DFT results

MoSSe bilayer sliding from AbA BcB to AbA CaC stacking, lower layer Se-Mo-S and upper layer S-Mo-Se from the bottom, P = 8 GPa along the layer normal, ABC notation starting at the bottom, uppercase for anion sites
functional: optB86b-vdW
remark: the same calculation in r2SCAN+rVV10 missed its lab check; sensitive to the choice of valence shells
FK-model width of a shear domain boundary: 1.98 nm

an antiparallel bilayer of Bi2Te3 sliding from AbCaB CbAcB to AbCaB AcBaC stacking, sites lettered from the bottom, anions in capitals
functional: optB86b-vdW
remark: the same calculation in r2SCAN+rVV10 missed its lab check; sensitive to the choice of valence shells
FK-model width of a shear domain boundary: 3.05 nm